Computed values

GeRu<sub>2</sub> (P6<sub>3</sub>/mmc) by PET-OMat-S (machine-learned potential) -> softest optical mode frequency at q = 0 (negative if unstable) -104.9 cm-1
Al<sub>3</sub>CoTa<sub>2</sub> (R-3m) by SevenNet-l3i5 (machine-learned potential) (remark: without LO-TO splitting) -> highest Γ-point phonon frequency 592 cm-1
Cl<sub>6</sub>CsInPb (P312) by r²SCAN -> formation energy from the elements -1.59 eV/atom
BaAg₂SnSi (I4mm) by GGA-PBEsol -> calculated electronic band gap 0.00 eV
Al<sub>2</sub>As<sub>3</sub>In<sub>2</sub>Sb (Fmm2), on the lattice of In2Ga2As3Sb by HSE -> calculated electronic band gap 1.16 eV
Al (aluminum) (P6/mmm) by SCAN+rVV10 -> density of states N(E) averaged over approximately E<sub>F</sub> ± 0.2 eV 0.407 states/eV per atom, ⟨v<sub>F</sub>⟩ 14.64 10⁵ m/s
AlPo<sub>2</sub>Tl (I4/mcm), +3% biaxial strain in the (001) plane by DFT-LDA (remark: doubtful: the gap is so narrow that the bands may be crossed or inverted) -> calculated electronic band gap 0.07 eV
CoGeV (P4/nmm) by PET-OMat-S (machine-learned potential) -> softest optical mode frequency at q = 0 (negative if unstable) 118.0 cm-1